According to r²SCAN+rVV10, the etch step (*Si)(*SiH)2Si(OH) + H2O(g) → (*Si)(*SiH)Si(OH)2 + *SiH2 (H2O breaking the Si-Si chain bond) on slab of Si(110) whose top-layer atoms are each capped with one H (1.25 nm² surface cell) has a Si-O distance at the transition state (a bond that the reaction forms) of 1.91 Å, a Si-H distance at the transition state (a bond that the reaction forms) of 1.71 Å, a scissile O–H bond length in the transition structure of 1.38 angstrom, a TS bond distance of the Si–Si bond cleaved in the reaction of 2.71 angstrom and a transition-state imaginary frequency ν‡ (lower limit) of 1014 1/cm.
At the r²SCAN+rVV10 level, the etch step (*O)3SiF + H2O(g) → (*O)2SiF(OH) + *OH (H2O breaking the Si-O back bond) on hydroxylated low-cristobalite SiO2(101) with 4.9 non-geminal silanols per nm² (1.63 nm² surface cell) shows an interatomic Si-O distance in the activated complex (bond made by the reaction) of 1.79 angstrom, an interatomic O-H distance in the activated complex (bond made by the reaction) of 1.26 angstrom, a r(O-H) at the TS, bond broken of 1.16 angstrom, a r(Si-O) at the TS, bond broken of 1.85 angstrom and a ν_imag of the transition state (lower bound) of 973 1/cm.
At the r²SCAN+rVV10 level, the reaction C4H12NSi* + H2O → C4H13NOSi + H* at a full inhibitor layer of bis(dimethylamino)dimethylsilane (bound by SiMe2(NMe2)2 + H* → SiC4H12N* + C2H7N; 1.7 per nm²) on amorphous HfO2 with 6.7 OH/nm² (1.19 nm² supercell) (remark: one patch of a glass that a learned potential made; the saddle covers only part of the step) shows a Si–O separation at the saddle point for the bond that forms of 2.25 angstrom, a H–O separation at the saddle point for the bond that forms of 0.97 angstrom, a dTS(O–H) of the bond cleaved in the reaction of 2.51 angstrom, a dTS(Si–O) of the bond cleaved in the reaction of 1.74 angstrom and a lower bound on ν_imag of the transition state of 121 1/cm.